Simulation summary

At the PBE+SOC level, a Ge_Si center (8-fold site) in BaIn4Si3 [P4/mmm] (16.7% Ge substitution) shows an average DOS within approximately ±0.4 eV of the Fermi level of 0.486 states/eV per atom.
At the PBEsol level, the (11-20) surface plane of CoFe [R-3m] (6.2 Å thick film) shows a largest on-site spin moment of 2.879 μB.
At the GFN1-xTB (tight binding) level, In4AsP2N [P-42m] shows a mean atomic volume of 24.3 Å^3/atom.
According to PBEsol, the (100) surface plane of Ni2Cu [I4/mmm] (4.9 Å thick film) has a total magnetic moment per atom of 0.37 μB/atom.
According to r²SCAN+rVV10, a Mo_Re center in ReRu3 [P6_3/mmc] (substituted fraction x = 1/6) (remark: doubtful: it includes the strain energy of another functional's geometry) has an energy of substitution of 0.09 eV.
According to TPSS, InAl7N4P4 [Cm] (remark: doubtful: it includes the strain energy of another functional's geometry) has a ΔHf of -0.72 eV/atom.
According to PBEsol+D3, SbI3Cl3F5 [P1] (remark: doubtful: it includes the strain energy of another functional's geometry) has a mixing enthalpy with respect to P-1 SbI3Cl8 and P-1 SbI3F8 of 51.51 meV atom⁻¹.
According to LDA, the (110) surface of cubic Mn3Ga [Fm-3m] (4.0 Å film) (remark: not the ground state; doubtful) has an electron work function of 5.03 eV.